Computed values

Calculations on Sn2TiTe6 (space group C2/m) with TM yield a density of states within about 0.2 eV of the Fermi energy of 0.596 states/eV per atom.

Calculations on Y2Co5P2 (space group P4/mmm) with HSE06 (remark: doubtful: it relaxed to a cell whose proportions differ from the given one's by over 8%) yield a formation energy of -0.57 eV atom⁻¹.

Calculations on Ti5Ir (space group P4/mmm) with r²SCAN (remark: doubtful: it includes the strain energy of another functional's geometry) yield a formation energy of -0.34 eV atom⁻¹.

With r²SCAN, we obtain for Ta3HgN (space group Cmcm) a density of states within about 0.2 eV of the Fermi energy of 0.407 states/eV per atom.